Calculated properties

Task: estimate the RPBE//r²SCAN+rVV10 result for the reaction In(CH3)3(g) → In(CH3)2* + CH3* (dissociative adsorption; In(CH3)2 goes to the Sb atom and CH3 to the Al atom) at two bonded surface atoms (bare Al and bare Sb) on clean AlSb (110) facet (1.61 nm² cell) (remark: not checked against measurements).
Answer: energy change on going from the separated reactants to the product -0.74 eV

Q: What does harmonic transition-state theory on rev-vdW-DF2 give for the elementary step SiCl₄* → SiCl₃* + Cl* on the Si termination of Mo₃Si(110) at 16.3 nm⁻² O precoverage (1.35 nm² cell) (remark: this method missed its lab check on clean surfaces' barriers; the barrier may be too high, as the path starts above the reactants' lowest state; the surface itself rearranges; counts from the reactant's rearranged layer; the top may be too high, as its layer is in a higher form than the reactant's; the search may have missed a lower arrangement of the layer; may include a further rebuilding of the surface; the barrier may be too low, as DFT didn't follow the whole path; a lower path may have been missed; may be too fast, as any rise to the separated fragments isn't counted)?
A: The log10 of the probability of reaction per impinging gas molecule at 300 °C, provided the layer does not block it is -13.1.

Task: estimate the r²SCAN+rVV10 result for vacancy-containing ZrO₂, antipolar o-phase (Pbca), 1.56% of O lattice sites unoccupied without compensation (clamped to the polar phase's (111) plane at +2% biaxial strain, in its own lowest orientation, Zr32O63 cell).
Answer: cell volume normalised by the number of cation sites 34.47 Å³ and mean in-plane stress (tensile positive) 7.8 GPa

Task: estimate the HSE06-D3(BJ)//r²SCAN+rVV10 result for the reaction N-SiH2(NHtBu)* + H → N-SiH(NHtBu)* + H2 (hydrogen abstraction by a radical; following N-H* + SiH2(NHtBu)2 → N-SiH2(NHtBu)* + tBuNH2; the grafted Si is bonded to one NH of the surface) on β-Si₃N₄(0001) slab with 6.0 NH₂ and 6.0 NH surface sites per nm² (1.50 nm² cell) (remark: not checked against measurements).
Answer: reaction energy with reactants and products at infinite separation -0.53 eV, overall reaction energy at the most favourable site found (isolated reactants → isolated products) -0.61 eV, net energy change for adsorption plus surface reaction, starting from separated reactants and excluding product desorption -0.60 eV and volatile by-product desorption energy 0.07 eV

Q: What does r²SCAN+rVV10 give for the reaction Fe(CO)5 → Fe(CO)4* + CO (neutral ligand's displacement) on monoclinic HfO₂(1̄11) with hydroxyl coverages of 2.3 OH/nm² (terminal) and 2.3 OH/nm² (bridging) (1.31 nm² cell) (remark: not checked against measurements)?
A: The E_ads of the unreacted molecule (negative = bound) is -0.93 eV, the energy of the separated products relative to the separated reactants is 0.49 eV, the reaction energy from separated reactants to separated products, best site found is 0.22 eV, the E_rxn with the gaseous product still adsorbed, relative to the separated reactants is -0.15 eV and the energy of desorption of the gaseous product is 0.64 eV.

Task: estimate the RPBE on r²SCAN geometries result for an Ag_V center in trigonal vanadium nitride (V₂N) (P3̄1m, #162) (remark: not checked against measurements).
Answer: defect formation energy of dissolved Ag, chemical potentials fixed by bulk Ag and bulk V 4.14 eV

Q: What does DD-PBE0 on HSE06 geometries give for a Ru_Ti center in rutile (TiO₂) (charge 0, spin 1, about D2h symmetry, nucleus: Ti with 6 O at 1.91 to 1.99 Å, 3.59 Å from the atom with the most spin, mean of 4 alike) (remark: hardly checked against measurements for such a metal)?
A: The isotropic hyperfine parameter a for ⁴⁷Ti is -0.40 MHz and the dipolar hyperfine constant T for ⁴⁷Ti (A∥ = a_iso + 2T) is -0.28 MHz.

Q: What does DFT (r2SCAN) give for vacancy-mediated migration of Nb in orthorhombic titanium silicide (TiSi₂) (Cmcm, #63) (on Ti's site, paired with a vacancy of Ti, axes a < c < b)?
A: The Bader charge on Nb at the saddle point is 0.93 e, the m_Nb at the TS is 0 Bohr magnetons, the transition-state relaxation volume is 13.1 Å³, the shortest Nb–Si separation in the transition-state geometry is 2.59 Å and the shortest Nb–Ti separation in the transition-state geometry is 3.36 Å.

Task: estimate the ωB97M-V/C-PCM//B3LYP-D4 result for the aqueous cleavage of the Si-H bond of Si(OH)-H on an edge of a ten-atom cage cut from silicon and capped with H, as on a (100) face (a cluster model of silicon) by HF with H3O⁺ (3 further explicit waters, etchant at 1 mol/L, its parts already together, associative path) (remark: this method missed its lab check; the change with temperature is unreliable).
Answer: log10 of the per-bond transition state theory rate in s⁻¹ at 80 °C with 1 M preformed etchant complex -1.6

Task: estimate the LAK on r²SCAN geometries result for an In atom (with a share of the trapped electrons; neighbours O at 2.15, 2.23 and 2.44 Å; H at 1.99 Å; nearest metal In at 2.95 Å; 1.55 Å from the defect) at an O vacancy with one H 2.6 Å away (charge -1; as H on metal; the missing O was bonded to 3 In; the metals nearest to the vacant site are In at 1.6 Å, In at 2.2 Å, In at 2.5 Å, In at 2.8 Å and Ga at 3.0 Å) in amorphous In-Ga oxide (In:Ga = 3:1) (remark: such values missed their lab check, which had only other elements; a learned potential made the glass; it may ionize in a larger cell; metals trap two of the electrons, and in HSE06 such forms are almost never as stable as charge +1).
Answer: C_Q (e²qQ/h) of ¹¹⁵In -330 MHz and electric field gradient asymmetry parameter 0.49

Task: estimate the r²SCAN+rVV10 result for one CO molecule in amorphous GeS2 (at one cell's bottleneck, centred 2.85 Å from the nearest atom of the undisturbed glass, closest contact C to S 3.21 Å) (remark: a learned potential made the glass; the barrier is only a lower bound for its path).
Answer: length of the diffusive jump over the energy barrier 2.4 Å, maximum net displacement of a glass atom in the jump over the barrier 0.3 Å, E_TS − E(shallower site) for that single hop at coarser settings 0.84 eV and single-jump E_a from the more stable side (coarser settings) 0.92 eV

Q: What does r²SCAN+rVV10 give for one N2 molecule in Ga₂O₃ (amorphous) (at one cell's bottleneck, in a ring of 6 Ga and 6 O atoms, centred 1.78 Å from the nearest atom of the undisturbed glass, closest contact N to O 2.30 Å) (remark: not checked against measurements; a learned potential made the glass; bonds of the glass change; for the intact gas, which may also react with the glass; one of the path's saddles is unconfirmed, so the barrier may be too low; a lower path may be missing)?
A: The gas permeation barrier, taken as the maximum insertion energy along the easiest path through the glass with respect to the free gas is 4.03 eV, the diffusion energy barrier ΔE_diff (top of the easiest pathway through the glass, with the lowest-energy site as zero) is 3.86 eV and the ZPE correction to the permeation barrier is 0.06 eV.

Q: What does PBEsol ΔSCF on r²SCAN+rVV10 geometries give for a C atom (in a molecule with no bond to the surface; bonded to H and 2 C; one of 5 alike) of intact adsorbed benzaldehyde on low-cristobalite SiO₂ (101) facet carrying trimethylsilyloxy groups at 2.4/nm² and OH at 2.4/nm² (coverage 0.61 per nm²) (remark: its lab check passed, but had no case like this; one of several forms of this termination; at best metastable, as a reacted form is lower)?
A: The C 1s core-level binding energy (CLBE, from the surface's pre-adsorption vacuum level, aligned to one measured peak) is 290.28 eV.

Task: estimate the PBEsol on HSE06 geometries result for the (Sr_Zr + Nb_Zr) complex in monoclinic ZrO₂ (P2₁/c, #14) (charge 0, spin 1/2, about C1 symmetry, nucleus: O with 2 Zr at 2.04 to 2.10 Å, 1 O at 2.09 Å and 1 Sr at 2.38 Å, with the most spin) (remark: this charge is never the stable one).
Answer: ¹⁷O isotropic hyperfine coupling constant -37.6 MHz, A_dip(¹⁷O) (A∥ = A_iso + 2A_dip) -73.9 MHz, eQV_zz/h at the ¹⁷O nucleus -6.97 MHz and spin-up minus spin-down electron count in the atom's Voronoi cell 0.470 electrons

Task: estimate the hybrid DFT (HSE06) result for the (V_Al + Ga_Al) complex in θ-Al₂O₃ (charge -2, spin 1/2, on the Al site with 4 O at a mean 1.77 Å and the Al site with 4 O at a mean 1.77 Å, about C1 symmetry, nucleus: Al with 6 O at 1.85 to 2.02 Å, 1.9 Å from the atom with the most spin) (remark: the isotropic part lacks core polarization).
Answer: a_iso(²⁷Al) -23.7 MHz and axial part b of the aluminum-27 hyperfine interaction (A∥ = A_iso + 2b) 1.18 MHz

Task: estimate the B3LYP-D4/C-PCM with no outer waters result for the aqueous species TeO(C₂HO₄)₂(OH)₃⁻ (octahedral, singlet, ligand bound by 2 carboxyl O, protonated at carboxyl O ×2; ligand, in any protonation state: oxalate).
Answer: harmonic wavenumber of the highest-frequency mode 3719 cm⁻¹

Task: estimate the harmonic transition-state theory on RPBE//rev-vdW-DF2 result for CH₄* → CH₃* + H* on Ru(101̄5) precovered with 7.4 × 10¹⁴ CH₃ cm⁻² (1.35 nm² cell) (remark: the reactant is unbound in this method, so this means little).
Answer: log10(k_f/s⁻¹) at 200 °C -4.3, log10(k_f/s⁻¹) at 300 °C -1.7 and log10(k_f/s⁻¹) at 400 °C 0.2

Q: What does rev-vdW-DF2 give for Al-terminated Al₃Ti(110) with subsurface interstitial H (the most weakly bound atom of an adsorbed layer of 10.0 H atoms/nm² (7 per cell), with the others left on the surface, most stable site 2.15 to 5 Å deep)?
A: The height of H relative to the top atomic plane of the clean surface is -3.89 Å, the distance from the hydrogen atom to its nearest titanium neighbor is 1.80 Å, the distance from the hydrogen atom to its nearest aluminum neighbor is 1.97 Å, the distance between H and its nearest H neighbour in the adsorbed layer is 4.33 Å and the Bader net atomic charge Q(H) is -1.07 e.

Q: What does LC-ωPBE-D3(BJ)/SMD//B3LYP-D4 give for the aqueous oxidation of the Si-Si bond of SiF3-SiH2CH3 (a cluster model of carbon-doped silicon) by peracetic acid (3 further explicit waters, etchant at 1 mol/L, multistep oxidation) (remark: this method missed its lab check)?
A: The Gibbs free energy of activation ΔG‡ at 25 °C for the greatest climb from the reactants or any previously reached minimum is 74.7 kJ/mol and the log10 of the Eyring rate constant per bond (s⁻¹) at 25 °C and 1 M etchant is -0.3.

Task: estimate the DFT (r2SCAN) result for a free-standing 0.64 nm diameter [110] nanowire of cubic Mo-Al compound Mo₃Al (Pm3̄n, #223) (15 atoms per repeat, as Al4Mo11, 300 K, current along the wire) (remark: not checked against measurements; another spin state competes).
Answer: ballistic conductance 2.14 G₀, area-normalized ballistic conductance 0.509 ×10¹⁵ S/m², ballistic conductance per area normalized to the bulk value 1.02 and conductivity ratio σ/σ_bulk assuming equal, constant relaxation times 0.502

Q: What does rev-vdW-DF2 give for the reaction SiF* → F* + Si* on Si-terminated NbSi2(10-12) precovered with 13.7 Si per nm² (1.53 nm² cell) (remark: the layer has a lower arrangement that the search missed; the surface itself rearranges)?
A: The d(F–Si) at the transition state for the bond being cleaved is 2.01 Å, the rigid-slab imaginary frequency at the first-order saddle point, given as a positive number is 178 cm⁻¹, the net charge on the adsorbate at the saddle point (Bader partitioning) is -0.64 e and the zero-point energy contribution to the forward activation barrier is -0.04 eV.

Task: estimate the DFT (r2SCAN) result for a monolayer of In₂SSe₂ adopting the α-In₂Se₃ structure, layer sequence Se–In–Se–In–S from top to bottom (relaxed from a polar start, fourfold metal below and sixfold above) (remark: not checked against measurements; another form is lower than the polar one).
Answer: energy of the valence band top measured from the vacuum level above -6.627 eV and conduction band minimum relative to the top vacuum level -5.743 eV

Q: What does PBEsol at r²SCAN's lattice give for O on N's site next to Ti on Al's site in wurtzite AlN (P63mc) (charge -1, C1 symmetry, atom: the defect's O, with 3 Al and 1 Ti as neighbours)?
A: The Einstein frequency along the stiffest axis (all other atoms fixed) is 596 cm⁻¹.

Task: estimate the LAK on r²SCAN geometries result for a Ga atom (neighbours O at 1.85, 1.87, 1.88 and 2.24 Å; H at 1.71 Å; nearest metal In at 3.02 Å; 1.71 Å from the defect) at an O vacancy holding two H (charge 0; as two H on metals; the missing O was bonded to 1 In and 2 Ga; nearest metals Ga at 2.1 Å, In at 2.1 Å, Ga at 2.4 Å, Ga at 3.2 Å and In at 3.7 Å) in amorphous 3:2:1 indium-gallium-zinc oxide (remark: such values missed their lab check; a learned potential made the glass).
Answer: nuclear quadrupole coupling constant C_Q of ⁷¹Ga -5.1 MHz and electric field gradient asymmetry parameter 0.55